First-principles data

At the r²SCAN level, an O atom (bonded to 2 Ga and 2 Zn; 2.86 Å from the defect) at an O vacancy holding one H (charge -1; as H on metal; the missing O was bonded to 2 Ga and 1 Zn; nearest metals Ga at 1.6 Å, Zn at 2.0 Å, Ga at 2.9 Å, Zn at 3.0 Å and Zn at 3.3 Å) in non-crystalline Ga-Zn oxide of metal composition Ga:Zn = 1:5 (remark: such values missed their lab check; a learned potential made the glass; metals trap two of the electrons, and in HSE06 such forms are almost never as stable as charge +1) shows a quadrupole coupling C_Q of ¹⁷O of 4.22 MHz and a field-gradient asymmetry η of 0.79.
At the r²SCAN level, Bi at the coincidence interface of Mo(110) with TiN(001) (substituting on the most compressed Mo site, one solute atom per 0.84 nm², matched at 12:10 surface cells, rotated by 26.2°, TiN strained by -1.9% and -4.1%) (remark: not checked against measurements; an idealized interface, with no sites tried inside the TiN) shows a segregation energy from a substitutional site in bulk Mo (negative if bound) of -0.34 eV.